DFT results

According to HSE06, Tl3AsS4 in I-43m, #217 has a computed Eg of 1.96 eV. In experiments on Tl3AsS4 (Pnma), the band gap is 1.8 eV. At the r2SCAN+rVV10 level, Ti3N3IBr2 in Pmmn, #59 shows a volume of 19.3 Å3/atom. According to r2SCAN, the (001) surface of VWMo in Fmm2 has an E_surf of 3.18 J m⁻². According to QSGW with the vertex, lithium osmium oxide (LiOsO4) in C2/m, #12 has a bandgap Eg (QSGW + vertex) of 2.38 eV and a lowest direct QP bandgap (QSGW incl. vertex correction) of 2.46 eV. According to r2SCAN, rhombohedral PbZrO3 in R3c, #161 has a modulus of rigidity of 55 GPa and a Young's modulus of elasticity of 135 GPa. According to r2SCAN, molybdenum osmium silicide (MoOs5Si4) in P4mm, #99 has a computed Eg of 0.00 eV. According to HSE06, KTlH2S2 in I4/m, #87 has a computed Eg of 2.74 eV. At the r2SCAN+D4 level, GeS2Br6F6 in P-1, #2 shows an E_form of -1.11 eV/atom.